Computed values

1. AlCo₂Ga [Fm-3m]: HSEsol average DOS within approximately ±0.4 eV of the Fermi level 0.278 states/eV per atom
2. Ba₂LaO₆Zr [C2/m], neutral La(Ba) defect, 30-atom host supercell: DFT-HSE06 average DOS within approximately ±0.4 eV of the Fermi level 0.690 states/eV per atom
3. CaIn₉Y₂ [P4/mmm]: rMS-RPBEl average DOS within approximately ±0.4 eV of the Fermi level 0.453 states/eV per atom
4. Al₇CoPd₄ [Amm2], middle impurity pair: DFT-PBEsol average DOS within approximately ±0.4 eV of the Fermi level 0.549 states/eV per atom, spin polarisation of the electronic states near the Fermi level -27.58 %, total magnetization of the cell 1.918 μB, largest on-site spin moment 1.241 μB
5. C₃Mo₅N₄Ta₂ [P-6m2], B(C) defect (next to 3 Mo and 3 Ta), B doping level: 16.7%: DFT-r2SCAN average DOS within approximately ±0.4 eV of the Fermi level 0.441 states/eV per atom
6. Ta2MoN3 [P-6m2], As substituting for N (next to 6 Ta), 1 in 12: r²SCAN+rVV10+SOC average DOS within approximately ±0.4 eV of the Fermi level 0.318 states/eV per atom
7. AgAuHf [P4/nmm]: DFT-PBEsol average DOS within approximately ±0.4 eV of the Fermi level 0.400 states/eV per atom
8. NTa [P-62m], Ce(Ta) defect (3-fold site), 1 in every 18 substituted: DFT-PBEsol (remark: doubtful: the average over energy may be far from the value at the Fermi level itself, and can even change the other way) average DOS within approximately ±0.4 eV of the Fermi level 0.262 states/eV per atom
9. GeIr₃Ni₃Si₅ [Pmm2]: DFT (LDA) average DOS within approximately ±0.4 eV of the Fermi level 0.315 states/eV per atom
10. Ca3Ni7Si2 [R-3m]: optB88-vdW average DOS within approximately ±0.4 eV of the Fermi level 0.560 states/eV per atom
11. BPt₂ [P6₃/mmc], S(B) defect, 1 in every 8 substituted: vdW-DF2 average DOS within approximately ±0.4 eV of the Fermi level 0.491 states/eV per atom
12. Al₂O₉SnSr₃ [P-3m1], neutral V(Sr) defect (site 2 of 2), 45-atom host supercell: DFT-HSE06 average DOS within approximately ±0.4 eV of the Fermi level 0.483 states/eV per atom
13. Al₈CoRu₇ [Cmmm], neutral Co(Ru) defect (site 1 of 4), 32-atom host supercell: HISS average DOS within approximately ±0.4 eV of the Fermi level 0.420 states/eV per atom
14. alpha-W, Zr(W) defect, 1 in every 32 substituted: DFT-PBEsol average DOS within approximately ±0.4 eV of the Fermi level 0.464 states/eV per atom
15. Co₁₁Ir [P-6m2]: DFT-PBEsol average DOS within approximately ±0.4 eV of the Fermi level 1.040 states/eV per atom, spin polarisation of the electronic states near the Fermi level -35.75 %, G_H 124.2 GPa, Hill-averaged Young's modulus 319.1 GPa, elastic constant C11 436.6 GPa, elastic constant C12 195.7 GPa
16. RuTe₂Zr₆ [P31m], S(Te) defect, 1 in every 6 substituted: DFT-HSE06 average DOS within approximately ±0.4 eV of the Fermi level 0.537 states/eV per atom